{"compound": "In3GaO6", "space_group": "Ia-3", "system": "(332) surface, ending in O (out of In2O2) over half a plane of In2O2, In4O6 (out of In4O8) and O and, on the other side, ending in 2 O (out of In4O8) over O, half a plane of In2O2, 2 Ga, In2O (out of In2O2) and O", "method": "r2SCAN", "γ_avg [J/m²]": 1.10, "offset of occupied surface levels above the VB edge [eV]": 0.51, "mean tensile surface stress averaged over in-plane directions [N/m]": 1.7}
{"compound": "Bi4Ca10O3(101) surface", "space_group": "I4/mmm, #139", "system": "top layer half a layer of CaO, then Ca, CaO and Ca and, on the other side, top layer half a layer of CaO, then Ca", "method": "r2SCAN+rVV10", "γ_avg [J/m²]": 0.59, "mean tensile surface stress averaged over in-plane directions [N/m]": 1.3}
{"compound": "MgHgSi2As4", "space_group": "I-4", "system": "(101) surface, ending in half a plane of Hg over As", "method": "r2SCAN", "γ_avg [J/m²]": 0.79, "mean tensile surface stress averaged over in-plane directions [N/m]": 0.3}
{"compound": "Sn2NdBaS6(011) surface", "space_group": "Pmc21, #26", "system": "top layer 1.5 S (out of 2 S), then S and, on the other side, top layer 0.5 S (out of 2 S), then 2 S and S", "method": "r2SCAN", "γ_avg [J/m²]": 0.61, "mean tensile surface stress averaged over in-plane directions [N/m]": 0.2}
{"compound": "ZnAg4La5(001) surface", "space_group": "P4/mmm, #123", "system": "top layer Ag, then La, Ag, La, Ag, La and Ag and, on the other side, top layer La, then Zn", "method": "r2SCAN", "γ_avg [J/m²]": 0.99, "mean tensile surface stress averaged over in-plane directions [N/m]": 0.5}
{"compound": "barium tungsten oxide-II(100) surface", "system": "top layer O, then O, O, O and Ba2W2 and, on the other side, top layer O, then 2 O", "method": "r2SCAN", "γ_avg [J/m²]": 0.44, "mean tensile surface stress averaged over in-plane directions [N/m]": 0.7}
{"compound": "Ru3TiO8(110) surface", "space_group": "Immm, #71", "system": "top layer O, then RuO2 and, on the other side, top layer Ti, then O", "method": "r2SCAN", "γ_avg [J/m²]": 2.03, "mean tensile surface stress averaged over in-plane directions [N/m]": -0.5}
{"compound": "Zr3C2S(10-11) surface", "space_group": "P63/mmc, #194", "system": "top layer S (out of CS), then Zr (out of 3 Zr), Zr, C (out of CS), Zr, C, CS and 3 Zr and, on the other side, top layer Zr, then C, S (out of CS), 2 Zr (out of 3 Zr), Zr, C (out of CS) and C", "method": "r2SCAN", "γ_avg [J/m²]": 2.11, "mean tensile surface stress averaged over in-plane directions [N/m]": 2.3}